Simulation summary

* hexagonal LiGaGe (space group P63mc, no. 186), -2% biaxial strain in the (0001) plane: DFT-PBEsol strain normal to the (0001) plane 0.853 %
* monoclinic GeSi2N4 (space group Pm, no. 6): PET-MAD-S 1.6 (machine-learned potential) formation energy -0.9 eV per atom
* tetragonal Tl12NFBr8 (space group P4/m, no. 83): DFT-PBE volume 34 Å³ per atom
* orthorhombic Pb2HfTiO6 (space group Pmm2, no. 25): DFT-PBEsol lowest optical phonon at the zone centre (negative if imaginary) -35.26 cm⁻¹